Simulation summary

Compound  Symmetry  System  Theory  Result
orthorhombic SrYCuSe2S  Cmcm  -  r2SCAN with spin–orbit coupling  ratio of electrical conductivity to relaxation time at 600 K without doping 1e-05 ×10¹⁸ per Ω m s
tetragonal CaZrIr4Si4  P4/mmm  -  r2SCAN  Vzz(Ir) -2.06 ×10²¹ V/m²; EFG asymmetry (Ir) 1; magnitude of CQ(Ir) 40.7 MHz; highest zero-field quadrupole resonance frequency of the Ir nuclei 23.5 MHz
W2C (010)/Ca2Ge (001) interface  -  -  r2SCAN+rVV10  shortest distance across the interface 2.35 Å; potential step due to the interface dipole 1.87 eV
diamond-cubic Ge  Fd-3m  Ga on Ge's site next to Ga on Ge's site  HSE06  association energy for (Ga_Ge-Ga_Ge)⁰ from Ga_Ge⁻ + Ga_Ge⁻ + 2 h⁺ (energy cost of separating the pair) -0.27 eV; association energy for (Ga_Ge-Ga_Ge)⁻ from Ga_Ge⁻ + Ga_Ge⁻ + h⁺ (energy cost of separating the pair) -0.32 eV